Crystal, Theory, Remark, E_elec(products) − E_elec(reactants) [eV], ΔG at 200 °C with each gas at 1 bar [eV], ΔG at 300 °C with each gas at 1 bar [eV], ΔG at 400 °C with each gas at 1 bar [eV]
the reaction Mo((CH3)3CN)2(N(CH3)2)2(g) + 6 HCHO(g) → Mo(s) + 4 C2H2(g) + 4 HCN(g) + 6 CO(g) + 15 H2(g), optB88-vdW//rev-vdW-DF2, "this method missed its lab check, putting depositions too far uphill", 22.19, 4.24, 1.24, -1.78
reaction 9/4 RhSi(s) + SiH3Cl(g) → 3/4 Rh3Si4(s) + 1/4 SiCl4(g) + 3/2 H2(g), optB88-vdW//rev-vdW-DF2, not checked against measurements, -0.14, -0.47, -0.52, -0.59